According to MACE-MPA-0 (machine-learned potential), ZnMg2O3 [Immm, no. 71] has a mean atomic volume of 9.8 Å³ per atom.
According to DFT-PBEsol, the (100) surface of Fe2CoNi [Pmma] (7.0 Å film) has a workfunction of 4.73 eV.
At the DFT-PBEsol level, a neutral vacancy on the S sublattice (V(S)) (site 2 of 5) in a sheet of Ti3S5Se (27 atoms/cell) shows a near-Fermi-level density of states (DOS, window half-width ≈ 0.4 eV) of 0.353 states/eV per atom.
According to PBE0@PBE, the (11-20) surface of KInS2 [R-3m] (7.9 Å film) has an E_vac − E_CBM of 2.17 eV.
According to optB88-vdW, a neutral vacancy on the Mo sublattice (V(Mo)) in ordered W0.5Mo0.5STe [P3m1, no. 156] (24-atom cell, chemical potentials of the pure elements) (remark: doubtful: it includes the strain energy of another functional's geometry) has a formation enthalpy of 3.50 eV.
At the SevenNet-l3i5 (machine-learned potential) level, Fe2KAs2 [I4/mmm, no. 139] shows a mean atomic volume of 20.0 Å³ per atom.
According to DFT-r2SCAN, quaternary Heusler AlCoFeV [F-43m, no. 216] has a lattice constant a of 5.693 Å.
According to GLLB-SC, ordered Zn0.25Cd0.75Se0.5S0.25Te0.25 [Pm, no. 6] has an electron band mass of 0.10 m_e.